Ba5P2O2 (No. 46) by HSE06 with spin–orbit coupling -> undoped Seebeck coefficient (a, 900 K) -739 μV/K, undoped Seebeck coefficient (b, 900 K) -857 μV/K, undoped Seebeck coefficient (c, 900 K) -643 μV/K
MgMnPt2 (Cmmm) by DFT (r2SCAN) -> field gradient Vzz (Pt) 19.0 ×10²¹ V/m², field gradient's asymmetry (Pt) 0.02
Fm-3m BaO(100) on P63/m Si3N4(10-10) by r²SCAN+rVV10 -> interface dipole -3.89 eV
Mn3Fe (Immm) by r²SCAN with spin–orbit coupling -> magnetic anisotropy constant 0.19 MJ/m³, magnetic anisotropy energy 0.015 meV per magnetic atom
AuIr3Sr2Ge4 (No. 115), 197Au Mössbauer spectrum by DFT (r2SCAN) -> quadrupole splitting (Au) 1.85 mm/s, field gradient Vzz (Au) 17.5 ×10²¹ V/m², field gradient's asymmetry (Au) 0.00
MnMg4Se5 (No. 82) by r²SCAN+rVV10 -> rms displacement along one axis at 298 K (Mg) 0.125 Å, rms displacement along one axis at 298 K (Mn) 0.125 Å, rms displacement along one axis at 298 K (Se) 0.116 Å
geikielite (MgTiO3) (R-3), Nb on Ti's site by r²SCAN with HSE06 band edges -> transition level below conduction band (+1/0) 0.79 eV, transition level below conduction band (0/-1) 0.35 eV
V4Ga3Al2 (C2/m) by DFT (r2SCAN) -> energy above hull 77 meV/atom
MnAgO4 (No. 14), point defect W_Mn, μ_i fixed by the host's decomposition phases by r²SCAN with HSE06 band edges -> formation energy with Fermi level in mid gap 0.45 eV
Al5RhCo4 (No. 123) by r²SCAN with spin–orbit coupling -> magnetic anisotropy constant -0.067 MJ/m³, magnetic anisotropy energy -0.012 meV per magnetic atom
Ti (10-10)/1L-PbI2 junction by r²SCAN+rVV10 with HSE06 band edges (remark: the sheet didn't stay whole; this method failed a lab check: a barrier's change between two contacts, against spectra) -> electron barrier 0.58 eV
Au2AgBa2 (No. 127) by DFT (r2SCAN) -> field gradient Vzz (Au) 15.8 ×10²¹ V/m², field gradient's asymmetry (Au) 0.07, quadrupole coupling size (Au) 209 MHz, highest NQR line (Au) 105 MHz
IrNi2Ge (No. 123), 193Ir Mössbauer spectrum by DFT (r2SCAN) -> quadrupole splitting (Ir) -3.68 mm/s, field gradient Vzz (Ir) -23.9 ×10²¹ V/m², field gradient's asymmetry (Ir) 0.00
Al2BaGe2O8 (No. 15), point defect Tb_Ba, in the growth environment that most promotes this defect by r²SCAN with HSE06 band edges -> formation energy with Fermi level at valence band top (charge +1) -1.46 eV
Zn3Ni12Fe (No. 123) by r²SCAN with spin–orbit coupling -> magnetic anisotropy constant -0.15 MJ/m³, magnetic anisotropy energy -0.013 meV per magnetic atom
Ti2CrSe4 (No. 12) by r²SCAN with spin–orbit coupling -> orbital moments (spins along [1 0 0.09], Cr) -0.002 μB, orbital moments (spins along [1 0 0.09], Ti) -0.022 μB, orbital moments (spins along [0.19 0 1], Cr) 0.000 μB, orbital moments (spins along [0.19 0 1], Ti) -0.019 μB